Crystal & Symmetry & System & Theory & Remark & Result \\
\hline
bare (111)-oriented copper surface & - & Cl atom (in Cl4W; bonded to W, and to 2 Cu of the surface) of the adsorbed product of the step WCl5 → WCl4* + Cl*, 1.14 nm⁻² coverage & RPBE ΔSCF on r²SCAN+rVV10 geometries & its lab check passed, but had no case like this; may be in another magnetic state; the product may have lower forms & Cl 2p3/2 core-level binding energy (CLBE, Fermi-level reference, aligned to one measured peak) 198.47 eV \\
a-GaZnO (Ga:Zn = 1:2) & - & O atom (bonded to 1 Ga and 2 Zn; 2.82 Å from the defect) at an O vacancy holding one H (charge -1; as H on metal; the missing O was bonded to 3 Ga; nearest metals Ga at 1.5 Å, Ga at 1.9 Å, Ga at 2.0 Å, Zn at 2.5 Å and Zn at 3.4 Å) & DFT-r2SCAN & not checked against measurements; a learned potential made the glass; it may ionize in a larger cell; metals trap two of the electrons, and in HSE06 such forms are almost never as stable as charge +1; without the cell's charged background, about 0.2 eV higher per unit of positive charge; with the core hole its sign may differ & initial-state ΔBE(O 1s) vs. the O mean in the defect-free film -0.63 eV; ΔE_B(O 1s, initial state) with respect to the same site in the defect-free cell 0.07 eV \\
atomic B on the N-terminated ε-TaN(10-11) surface & - & 1.2 B atoms/nm², most stable site & BEEF-vdW on rescaled rev-vdW-DF2 geometries & the same calculation in rev-vdW-DF2 missed its lab check on pure metals & energy of adsorption per boron atom from BH3 gas with 3/2 H2 gas given off (negative for an exothermic process) -0.17 eV \\
B1 magnesium monoxide & - & Mg monovacancy adjacent to a Na-on-Mg substitution, charge +1, spin 2, about C2v symmetry, nucleus: Na with 6 O at 2.21 to 2.25 Å, part of the defect, 2.25 Å from the atom with the most spin & PBEsol on HSE06 geometries & the isotropic part lacks core polarization & isotropic hyperfine constant A_iso of ²³Na -2.60 MHz; anisotropic ²³Na hyperfine constant b (A∥ = a + 2b) -0.31 MHz \\
aminated monoclinic HfO2(001), with 3.8 bridging NH2 and 3.8 bridging OH per nm² & - & recoil ejection of O from the surface, kick along the outward normal to the O atom, which has 3 O-Hf bonds to the surface and lies 2.63 Å below the highest atom, 1.06 nm² cell at 0 K, one trajectory after a recoil of 12.42 eV & r²SCAN molecular dynamics & - & O kinetic energy perpendicular to the surface at 42.02 fs 2.47 eV; O kinetic energy perpendicular to the surface at 51.02 fs 1.92 eV; O kinetic energy perpendicular to the surface at 63.02 fs 1.52 eV; O kinetic energy perpendicular to the surface at 75.02 fs 1.34 eV \\
the aqueous cleavage of the Si-C bond of Si(OH)2-CH2 in the ring Si(OH)2CH2(SiH2CH2) (a cluster model of SiC or SiCO) by OH⁻ & - & 3 further explicit waters, etchant at 1 mol/L, associative path & B3LYP-D4/C-PCM & this method missed its lab check & Gibbs energy change at 25 °C on going from the structure at the foot of the ωB97M-V barrier to the one at its top 57.3 kJ mol⁻¹ \\
isolated W(ads) on biaxially strained Au(111) (ε = −1.5%, compressive) & - & - & RPBE & the same calculation in r2SCAN+rVV10 missed its lab check on metal adatoms; the adatom is metastable, as it's lower once it enters or rearranges the surface & adatom adsorption energy E_ads (gas-phase atom as zero, negative if bound) -2.515 eV \\
gas-phase dissociative ionization e⁻ + La(NMe2)2(OH) → La(NMe2)(OH) + NMe2⁺ (rearranged) + 2 e⁻ & - & - & PBE0-D3(BJ)//ωB97X-D3(BJ) & not checked against measurements & E_th (thermochemical, 0 K) 9.09 eV \\
reaction Hf(cyclo[CCHCHCHCH])Cp(NH)* → Hf(cyclo[CCHCHCHCH])(Cp)* + NH* on Hf/N-terminated HfN(100) & - & - & RPBE//rev-vdW-DF2 & this method puts whole depositions too far uphill & ΔE_rxn (species adsorbed separately) 1.60 eV \\
GaP (gallium monophosphide) & No. 186 & WZ, [0001] tension, other σ_ij = 0 & DFT-r2SCAN & - & true stress at 1% tensile strain 1.81 GPa; true stress at 2.5% tensile strain 4.47 GPa; true stress at 5% tensile strain 8.42 GPa; true stress at 7.5% tensile strain 11.8 GPa; true stress at 10% tensile strain 14.4 GPa; true stress at 12.5% tensile strain 15.9 GPa \\
the aqueous cleavage of the Si-N bond of Si(NH2)(OH)2-NHSiH3 (a cluster model of silicon nitride) by OH⁻ with N(CH3)4⁺ & - & 3 further explicit waters, etchant at 1 mol/L, its parts already together, associative path & ωB97M-V/SMD//B3LYP-D4 & this method missed its lab check; the change with temperature is unreliable; probably overstates the barrier, as another protonated group would leave first; ωB97M-V's Si-N barriers are far below those from measured etch rates & ΔG‡(80 °C, largest rise from reactants or any earlier minimum) 66.4 kJ mol⁻¹; log10 of the Eyring rate constant per bond (s⁻¹) at 80 °C and 1 M preassociated etchant 3.1 \\
reaction Ru(chd)(CO)3* → Ru(cyclo[CH2CHCHCHCHCH])(CO)3* + H* on Ru/Si-terminated CsCl-type RuSi(110) & - & chd: 1,3-cyclohexadiene & harmonic transition-state theory on RPBE//rev-vdW-DF2 & an adsorbate's ring lies on the surface, and has nearly left its metal; the barrier may be too low, as DFT didn't follow the whole path; the barrier may be far too high, as the path may not begin at the reactant's lowest pose & lg(k_rev/s⁻¹) at 300 °C, site-normalised, unit coverages 9.3 \\
aqueous cleavage of the Si-O bond of Si(OSi(OH)3)2(OH)-OSi(OH)3 (a cluster model of SiO2) by H3PO4 & - & with 3 extra explicit water molecules and 1 M etchant, via an associative route & PBE0-D3(BJ)/SMD//B3LYP-D4 & this method missed its lab check & ΔG‡(25 °C, largest rise from reactants or any earlier minimum) 75.6 kJ mol⁻¹; base-10 logarithm of the per-bond Eyring rate in s⁻¹ at 25 °C and an etchant concentration of 1 mol L⁻¹ -0.4 \\
2H-aluminium nitride & - & Al monovacancy adjacent to a S-on-N substitution, M_tot = 2 μ_B at q = 0, M_tot = 1 μ_B at q = -1, metastable state at q = -1 & DFT-HSE06 & such values missed their lab check & PL band width W(0 K) for hole capture by the -1 state 0.52 eV \\
C_i near the SiO2/4H-SiC(0001) and (000-1) interfaces (structure model 3) & - & 5.4 Å into the 4H-SiC from interface 2, the C face, (000-1), of 4H-SiC against SiO2, bonded to 1 C + 2 Si at charge +2, bonded to 4 Si at charge -2, Fermi level at the VBM of 4H-SiC, against graphite & DFT-r2SCAN & one site in one model; the defect moves or rebonds away from this site; its depth differs with its charge; not checked against measurements & formation energy of the -2 charge state 11.27 eV \\
decomposition of Al(C2H5)3* to Al(C2H5)2* + C2H5* on acac-covered Al/Sc-terminated Al3Sc(111) at 2.5 acac/nm² & - & 2.03 nm² cell, acac: acetylacetonate & r²SCAN+rVV10//rev-vdW-DF2 & the same calculation in rev-vdW-DF2 missed its lab check on clean surfaces' barriers; the layer rearranges into a higher form than its reference, and a lower one may exist; any barrier to entering the layer is left out & apparent activation energy relative to the gas-phase reactant -0.63 eV \\
bare CaO(100) & - & reaction Ca* + 2 HCl(g) + 2 NH3(g) → Ca vacancy holding 2 H + CaCl2(NH3)2(g) at a top Ca atom (originally bonded to 5 O), 1.37 nm² cell & RPBE//r²SCAN+rVV10 & not checked against measurements & energy change of the overall reaction per etched atom -1.96 eV \\
zinc-blende ZnS & F-43m & interstitial H, net spin 1 μB at charge 0 and 0 μB at charge -1 & DFT-r2SCAN & one charge is never the lowest (negative U); such values missed their lab check & free-to-bound emission linewidth at 0 K (electron capture in charge state 0) 0.25 eV; PL band width W(0 K) for hole capture by the -1 state 0.22 eV \\
a-InGaO (In:Ga = 1:5) & - & In atom (bonded to 6 O; 2.66 Å from the defect) at interstitial H (charge -1; as a hydroxyl; nearest metals Ga at 2.5 Å, In at 2.7 Å, Ga at 2.7 Å, Ga at 2.9 Å and Ga at 2.9 Å) & DFT-r2SCAN & such values missed their lab check, which had only other elements; a learned potential made the glass; metals trap two of the electrons, and in HSE06 such forms are almost never as stable as charge +1 & C_Q (e²qQ/h) of ¹¹⁵In -267 MHz; η (EFG) 0.69 \\
bare GaN(10-10) & - & C atom (in C5H7O2; bonded to 3 H and C; one of 2 alike) of reacted acetylacetone (enol) (split into C5H7O2 (on Ga) and H (on N)), coverage 1.01 per nm² & HSE06 ΔSCF on r²SCAN+rVV10 geometries & not checked against measurements; other products may be lower & C 1s binding energy shift referenced to gas-phase 2,4-pentanedione (C bonded to 3 H and C), mean over 2 such atoms -1.04 eV \\
aqueous [Cu(H2PO4)3(H2O)2]⁻ & - & square pyramidal, doublet, ligand bound by 3 phosphoryl O, protonated at phosphoryl O ×6; ligand, in any protonation state: phosphate & B3LYP-D4/C-PCM with 12 explicit outer waters & a species may have a lower form & average bond distance between Cu and the phosphoryl O of the ligand 2.063 Å; mean copper–oxygen distance for inner-sphere water ligands 2.010 Å; number of H-bonds donated by the solute to the outer waters 6; number of H-bonds accepted from outer-shell waters 9 \\
a-InGaO (In:Ga = 2:1) & - & Ga atom (bonded to 4 O; 3.90 Å from the defect) at interstitial H (charge -1; as a hydroxyl; nearest metals Ga at 2.4 Å, In at 2.6 Å, Ga at 2.8 Å, In at 3.0 Å and In at 3.1 Å) & DFT-r2SCAN & not checked against measurements; a learned potential made the glass; metals trap two of the electrons, and in HSE06 such forms are almost never as stable as charge +1; without the cell's charged background, about 0.2 eV higher per unit of positive charge; with the core hole its sign may differ & initial-state ΔBE(Ga 1s) vs. the Ga mean in the defect-free film -0.28 eV; ΔE_B(Ga 1s, initial state) with respect to the same site in the defect-free cell -0.11 eV \\
single iron adatom at the B-type step edge, with its triangular microfacet, on hafnium (0001) & - & - & transition-state theory on PBEsol & the same calculation in r2SCAN+rVV10 missed its lab check on barriers; the adatom is metastable, as it's lower once it enters or rearranges the surface; functionals disagree on its spin; only a scale, as the barrier is under 3 kT & rate constant k(100 °C) per path for hops along the step's lower edge 1.7e+11 s⁻¹; rate constant k(250 °C) per path for hops along the step's lower edge 3.9e+11 s⁻¹; rate constant k(400 °C) per path for hops along the step's lower edge 6.2e+11 s⁻¹ \\
θ-Al2O3 & C2/m & N on O's site next to a vacancy of O, charge 0, spin 1/2, on the O site with 3 Al at a mean 1.83 Å and the O site with 4 Al at a mean 1.93 Å, about Cs symmetry, nucleus: O with 3 Al at 1.76 to 1.89 Å, 3.43 Å from the atom with the most spin, mean of 2 alike & r²SCAN on HSE06 geometries & this charge is never the stable one; in a test radical the isotropic part was over 25% off the all-electron value & ¹⁷O isotropic hyperfine coupling constant -11.8 MHz; axial component of the ¹⁷O hyperfine tensor, (A∥ − A_iso)/2 -2.34 MHz \\
a-LaAlO3 & - & reaction Al-O + H2 → Al-H + H-O of one molecule with one Al-O bond, saddle point for a typical Al–O bond (1.81 Å), Al coordinated by 5 O, leaving O coordinated by 2 Al and 1 La, angles to the bond 114° and 125° & r²SCAN+rVV10 & a learned potential made the glass; other bonds change too; the attacked bond doesn't fully break & net charge on the attacked Al by Bader partitioning 2.50 e; Bader charge of the leaving oxygen -1.51 e; Bader charge of the molecule's attacking hydrogen -0.56 e; partial charge (Bader) on the transferred H 0.50 e \\
atomic Br adsorbed on Al-terminated γ-TiAl(110) precovered with 7.3 Br per nm² & - & 1.37 nm² cell & rev-vdW-DF2 & the surface itself rearranges; an adsorbed state may be short-lived; the layer has a lower arrangement that the search missed; may include a further rebuilding of the surface & minimum adsorbate–surface Br–Al distance 2.32 Å \\
bare Mo(110) & - & band of the C-H stretch of CH3 bonded to two Mo and Pt (the 3rd highest in wavenumber of 3 such; one mode per cell) at the reacting site after the step Pt(MeCp)Me3 → Pt(MeCp)Me2* + Me*, 1.1 nm² cell & r²SCAN+rVV10 & not checked against measurements; other bonds also changed, which the equation doesn't show; the product may have lower forms & per-cell infrared absorption intensity for light polarized normal to the surface 1.1 km/mol \\
clean Si(111)(2×2), adatom–rest-atom model & - & C atom (bonded to 3 H and O) of intact adsorbed MeOH, 0.65 nm⁻² coverage & r²SCAN+rVV10 & the real surface's full reconstruction is left out & bond length d(C-H) 1.09 Å; bond length d(C-O) 1.46 Å; height relative to the topmost heavy atom of the surface before adsorption 2.5 Å \\
O vacancy near the interface of HfO2/SiO2 on the Si(001) substrate & - & 1.8 Å into amorphous HfO2 from interface 3 (the second SiO2/HfO2 interface), site bonded to 3 Hf & TASK & one site in one model; a lower structure may be missing; the same calculation in HSE06 missed its lab check & defect effective U parameter centered on charge state +1 0.31 eV \\
Ni(iPr-amd)2 adsorbed on Al/Ni-terminated NiAl(110) precovered with 0.6 iPr-amd per nm² & - & 1.64 nm² cell, iPr-amd: N,N'-diisopropylacetamidinate & RPBE//rev-vdW-DF2 & the same calculation in rev-vdW-DF2 missed its lab check on clean surfaces; the layer rearranges into a higher form than its reference, and a lower one may exist & binding energy to the surface (negative if bound) 2.02 eV; ΔΔE_ads vs. clean surface (positive = weaker binding) 1.03 eV \\
reaction Mo((CH3)3CN)2(N(CH3)2)2* → Mo((CH3)3CN)2(N(CH3)2)* + N(CH3)2* on Si-terminated tetragonal MoSi2(112) precovered with 4.8 H per nm² & - & A = 1.65 nm² & harmonic transition-state theory on r²SCAN+rVV10//rev-vdW-DF2 & the same calculation in rev-vdW-DF2 missed its lab check on clean surfaces' barriers; may be too fast, as any rise to the separated fragments isn't counted & base-10 logarithm of the forward reaction rate constant in s⁻¹ at 200 °C 10.1; base-10 logarithm of the forward reaction rate constant in s⁻¹ at 300 °C 10.7; base-10 logarithm of the forward reaction rate constant in s⁻¹ at 400 °C 11.1; log10 of the reactive sticking probability at 300 °C, assuming no blocking by the layer 0.0 \\
Si dangling bond back-bonded to three Si atoms near the HfO2/Si(001) interface & - & 0.6 Å into the Si from interface 1, the upper (001) face of Si against HfO2, total charge 0, reaction: Si-F + H2O → Si-OH + HF & DFT-HSE06 & one path at one site in one model; the bonds that change differ from those named; an end point may not be fully relaxed; the path dips below its end; not checked against measurements & reaction energy ΔE_r (E_FS − E_IS) 0.47 eV \\